Calculated properties

When MgCdZn2TeSe3 (Cm) (+1.5% shear strain between [010] and [001]) is calculated with DFT-HSE06, the calculated band gap is 2.16 eV. We ran MS-PBEl on TiIrCoAl (F-43m) (at 8 GPa) and found that its volume is 13.0 Å³ per atom. When the titanium platinum phosphide TiPt₅P (P4/mmm) (shear strain of +2.25% between the [110] and [001] directions) is calculated with r²SCAN-L, the density of states within about 0.2 eV of the Fermi level is 0.618 states/eV per atom, the energy relative to the unstrained cell is 1.227 meV/atom and the shear stress is 1.132 GPa. When Ag₂H₆P₂IBr (Pm) is calculated with DFT-PBEsol (remark: without LO-TO splitting), the highest zone-center phonon is 2364 cm⁻¹.